Crystal	Case	Theory	Ionization energy [eV]
ordered Zr0.5Ti0.5Se2	sheet, +2% biaxial strain in its plane	rSCAN	5.62